Calculated properties

crystal  space group  system  functional  result  lab value
KLi₂VSe₄  I4̄2m  -  r2SCAN  density 3.368 g cm⁻³; mean NN distance 2.502 angstrom; lattice parameter along the a axis 6.915 angstrom; c-axis lattice parameter 8.657 angstrom; average distance d_avg from Li to the 4 nearest atoms 2.652 angstrom  -
pyrite-type MgO₂  -  -1% biaxial strain in the (001) plane  r2SCAN  density 3.357 g cm⁻³; mean NN distance 1.677 angstrom; smallest first-neighbour distance of magnesium 2.060 angstrom; maximum first-shell bond length around magnesium 2.083 angstrom; strain component in the direction normal to (001) 0.607 %  unstrained MgO2 (Pa-3): density 3.3 g/cm³
ceria (CeO₂)  -  +2% biaxial strain in the (001) plane  r2SCAN  density 6.921 g cm⁻³; mean NN distance 2.376 angstrom; smallest first-neighbour distance of oxygen 2.376 angstrom; maximum first-shell bond length around oxygen 2.376 angstrom; strain component in the direction normal to (001) -1.114 %  unstrained CeO2 (fluorite, Fm-3m): density 7.13 g/cm³
In₂Al₂N₃As  R3m  -  r2SCAN  density 5.277 g cm⁻³; mean NN distance 2.040 angstrom; lattice parameter along the a axis 3.181 angstrom; c-axis lattice parameter 43.14 angstrom; average distance from the N site to its 4 nearest neighbors 2.002 angstrom  -